Computed values

Formula  Symmetry  Theory  Result
In2GaP2As  No. 8  MACE-MPA-0 (machine-learned potential)  Hill shear modulus 29.15 GPa; Young's modulus (Voigt–Reuss–Hill average) 76.16 GPa; isotropic Poisson ratio (VRH) 0.306; estimated Vickers hardness (empirical correlation) 4.402 GPa; longitudinal wave velocity of the polycrystalline aggregate 4.702 km s⁻¹; polycrystalline shear wave velocity 2.485 km s⁻¹
Ba2Ca2Zn2AsPBi2  Cm  MACE-MPA-0+D3(BJ) (machine-learned potential)  Hill shear modulus 24.87 GPa; Young's modulus (Voigt–Reuss–Hill average) 62.71 GPa; isotropic Poisson ratio (VRH) 0.261; longitudinal wave velocity of the polycrystalline aggregate 3.615 km s⁻¹; polycrystalline shear wave velocity 2.056 km s⁻¹; Θ_D (elastic) 222.8 K
CuAgSb2N4  No. 82  GGA-PBEsol  Hill shear modulus 31.44 GPa; Young's modulus (Voigt–Reuss–Hill average) 87.41 GPa; elastic stiffness coefficient c11 149.8 GPa; elastic stiffness coefficient c12 123.9 GPa; elastic stiffness coefficient c13 119.0 GPa; elastic stiffness coefficient c33 174.2 GPa
Fe4Pt3Pd2 intermetallic  No. 12  SevenNet-0 (machine-learned potential)  Hill shear modulus 47.08 GPa; Young's modulus (Voigt–Reuss–Hill average) 129.6 GPa; isotropic Poisson ratio (VRH) 0.377; longitudinal wave velocity of the polycrystalline aggregate 4.196 km s⁻¹; polycrystalline shear wave velocity 1.868 km s⁻¹; Θ_D (elastic) 260.6 K